## underdense amorphous InGaZnO4 of density 5.24 g/cm³, In atom (bonded to 5 O and 1 H; to 5 O without the defect; 2.26 Å from the defect) at an O vacancy holding two H (charge 0; as two H on metals; the missing O was bonded to 1 In, 1 Ga and 1 Zn; nearest metals Ga at 1.7 Å, Zn at 1.8 Å, In at 2.7 Å, Zn at 2.8 Å and In at 3.5 Å)
LAK on r2SCAN geometries results
remark: such values missed their lab check, which had only other elements; a learned potential made the glass
¹¹⁵In nuclear quadrupole coupling constant (C_Q): 219 MHz

## a-InGaZnO (In:Ga:Zn = 1:4:1), In atom (bonded to 5 O; 2.40 Å from the defect) at interstitial H (charge -1; as a hydroxyl; nearest metals Ga at 2.4 Å, In at 2.4 Å, Ga at 2.6 Å, Ga at 2.7 Å and Ga at 3.3 Å)
LAK on r2SCAN geometries results
remark: such values missed their lab check, which had only other elements; a learned potential made the glass; metals trap two of the electrons, and in HSE06 such forms are almost never as stable as charge +1; includes a lasting rearrangement of the glass
¹¹⁵In nuclear quadrupole coupling constant (C_Q): -129 MHz